{"formula": "hcp Ru", "sg": "P63/mmc", "case": "+1.5% uniaxial strain along [0001]", "xc": "PBEsol", "mean density of states in a window of roughly ±0.2 eV centred on EF [states/eV per atom]": 0.799, "mean carrier speed at the Fermi energy [10⁵ m/s]": 6.567, "σ (uniaxial, tension positive) [GPa]": 9.128}
{"formula": "NbS", "sg": "Cm", "xc": "LDA", "mean density of states in a window of roughly ±0.2 eV centred on EF [states/eV per atom]": 0.337, "mean carrier speed at the Fermi energy [10⁵ m/s]": 2.200}
{"formula": "Ti2WNi", "sg": "P4/mmm", "xc": "PBEsol", "mean density of states in a window of roughly ±0.2 eV centred on EF [states/eV per atom]": 0.905, "mean carrier speed at the Fermi energy [10⁵ m/s]": 3.320, "isotropic shear modulus μ (Hill approximation) [GPa]": 60.57, "modulus of elasticity (Hill average) [GPa]": 163.8, "single-crystal elastic constant C11 [GPa]": 257.1, "single-crystal elastic constant C12 [GPa]": 182.0}
{"formula": "B4LuY3", "sg": "Cm", "case": "-1.6% biaxial strain parallel to (001)", "xc": "PBEsol", "mean density of states in a window of roughly ±0.2 eV centred on EF [states/eV per atom]": 0.632, "E_strain [meV atom⁻¹]": 6.014, "direction-averaged in-plane stress σip (positive for tension) [GPa]": -3.553}
{"formula": "Al3CLa2", "sg": "Imm2", "xc": "MS0", "mean density of states in a window of roughly ±0.2 eV centred on EF [states/eV per atom]": 0.539}
{"formula": "NbVAg8", "sg": "Cmmm", "xc": "WC", "mean density of states in a window of roughly ±0.2 eV centred on EF [states/eV per atom]": 0.612}
{"formula": "Ag4NiRh", "sg": "Pmmm", "xc": "HSE06", "mean density of states in a window of roughly ±0.2 eV centred on EF [states/eV per atom]": 0.309, "near-EF spin polarization [%]": -29.63, "max. atomic spin moment ms [μ_B]": 1.018}
{"formula": "PtTi", "sg": "P2_1/m", "xc": "r2SCAN", "mean density of states in a window of roughly ±0.2 eV centred on EF [states/eV per atom]": 0.815, "mean carrier speed at the Fermi energy [10⁵ m/s]": 3.540}
{"formula": "NiRhZnZr", "sg": "F-43m", "xc": "LDA", "mean density of states in a window of roughly ±0.2 eV centred on EF [states/eV per atom]": 0.700, "mean carrier speed at the Fermi energy [10⁵ m/s]": 3.983}
{"formula": "Mn2MoNiO6", "sg": "R3", "xc": "optB88-vdW", "remark": "doubtful", "mean density of states in a window of roughly ±0.2 eV centred on EF [states/eV per atom]": 0.602, "near-EF spin polarization [%]": 9.34, "max. atomic spin moment ms [μ_B]": 3.370}
{"formula": "InN2SnZr4", "sg": "P-6m2", "xc": "vdW-DF3-opt2", "mean density of states in a window of roughly ±0.2 eV centred on EF [states/eV per atom]": 0.443}
{"formula": "Sc3S2", "sg": "R-3m", "case": "+2.4% uniaxial strain along [0001], other dimensions held", "xc": "LDA", "mean density of states in a window of roughly ±0.2 eV centred on EF [states/eV per atom]": 0.974, "E_strain [meV atom⁻¹]": 4.938, "σ (uniaxial, tension positive) [GPa]": 3.752}
{"formula": "CuIr", "sg": "I4_1/amd", "xc": "PBEsol", "mean density of states in a window of roughly ±0.2 eV centred on EF [states/eV per atom]": 0.928, "mean carrier speed at the Fermi energy [10⁵ m/s]": 3.037, "isotropic shear modulus μ (Hill approximation) [GPa]": 94.28, "modulus of elasticity (Hill average) [GPa]": 253.4, "single-crystal elastic constant C11 [GPa]": 338.3, "single-crystal elastic constant C12 [GPa]": 226.0}
{"formula": "TiTaSi", "sg": "P4/nmm", "xc": "SCAN", "mean density of states in a window of roughly ±0.2 eV centred on EF [states/eV per atom]": 0.533}
{"formula": "AuNiP2Sr2", "sg": "P-6m2", "xc": "PBEsol+SOC", "mean density of states in a window of roughly ±0.2 eV centred on EF [states/eV per atom]": 0.420}
{"formula": "Rh5Au", "sg": "P4/mmm", "case": "on the lattice of Pt5Au", "xc": "optB88-vdW", "mean density of states in a window of roughly ±0.2 eV centred on EF [states/eV per atom]": 1.722}
{"formula": "AlCoIrSc", "sg": "F-43m", "xc": "HSE06", "mean density of states in a window of roughly ±0.2 eV centred on EF [states/eV per atom]": 0.045, "isotropic shear modulus μ (Hill approximation) [GPa]": 122.8, "modulus of elasticity (Hill average) [GPa]": 302.3, "single-crystal elastic constant C11 [GPa]": 338.2, "single-crystal elastic constant C12 [GPa]": 111.0, "single-crystal elastic constant C44 [GPa]": 129.4}
{"formula": "Al3Ru2", "sg": "P-3m1", "xc": "optB88-vdW", "mean density of states in a window of roughly ±0.2 eV centred on EF [states/eV per atom]": 0.389}
{"formula": "TaV5", "sg": "Cmmm", "xc": "LDA", "mean density of states in a window of roughly ±0.2 eV centred on EF [states/eV per atom]": 1.662}
{"formula": "In3PSb2", "sg": "P3m1", "xc": "PBEsol", "mean density of states in a window of roughly ±0.2 eV centred on EF [states/eV per atom]": 0.058, "isotropic shear modulus μ (Hill approximation) [GPa]": 22.13, "modulus of elasticity (Hill average) [GPa]": 57.57, "single-crystal elastic constant C11 [GPa]": 80.42, "single-crystal elastic constant C12 [GPa]": 33.39, "single-crystal elastic constant C13 [GPa]": 28.69}
{"formula": "CuNbNi2", "sg": "P4/mmm", "case": "at the lattice parameters of NbIr2Cu", "xc": "HSE06", "mean density of states in a window of roughly ±0.2 eV centred on EF [states/eV per atom]": 0.479, "near-EF spin polarization [%]": 63.64, "max. atomic spin moment ms [μ_B]": 0.843}
{"formula": "MoN", "sg": "R3m", "case": "at the lattice parameters of TiN", "xc": "r2SCAN-L", "mean density of states in a window of roughly ±0.2 eV centred on EF [states/eV per atom]": 0.426, "mean carrier speed at the Fermi energy [10⁵ m/s]": 5.452}
{"formula": "LaPdSiZn2", "sg": "I4mm", "xc": "HSE06", "mean density of states in a window of roughly ±0.2 eV centred on EF [states/eV per atom]": 0.318}
{"formula": "In2Lu2S", "sg": "R-3m", "case": "at the lattice parameters of Sc2In2S", "xc": "HISS", "mean density of states in a window of roughly ±0.2 eV centred on EF [states/eV per atom]": 0.406}